Crystal & Space group & System & Theory & Remark & Result \\
\hline
monoclinic Ga$_7$PAs$_6$ & Cm & neutral missing As atom (site 2 of 6), 28-atom cell & GGA-PBEsol & doubtful: it relaxed to a cell whose proportions differ from the given one's by over 8% & calculated energy gap between occupied and unoccupied states 0.000 eV \\
Ca5ZnPb3 & P63/mcm & - & GGA-PBEsol & - & density of electronic states g(E) within roughly 0.4 eV on either side of the Fermi level 0.597 states/eV per atom \\
orthorhombic CaCu$_2$O$_3$ & Pmmn & Ta on the Ca site, 1 in 8 & GGA-PBEsol & - & density of electronic states g(E) within roughly 0.4 eV on either side of the Fermi level 0.343 states/eV per atom \\
trigonal CaLaAl$_2$Si$_2$ & P-3m1 & Hf on the Ca site, 1 in 4 & HISS & - & density of electronic states g(E) within roughly 0.4 eV on either side of the Fermi level 0.256 states/eV per atom \\
cubic Mn$_4$Ir$_3$PtSn$_4$ & P-43m & - & TM & not the ground state & ΔE$_f$ -0.13 eV atom⁻¹ \\
orthorhombic scandium sesquisulfide (Sc$_2$S$_3$) & Fddd & Se on the S site (site 2 of 2), 1 in 24 & r2SCAN meta-GGA & - & ΔE$_{sub}$ 0.47 eV \\
orthorhombic MgNiO$_3$ (001) surface & Pnma & 4.9 Å film & r2SCAN meta-GGA & - & valence band maximum below the vacuum level 6.28 eV \\
orthorhombic ordered ZnSe$_{0.4}$Te$_{0.6}$ (100) surface & Imm2 & 4.2 Å film & GGA-PBEsol & - & surface energy γ 0.29 J/m2 \\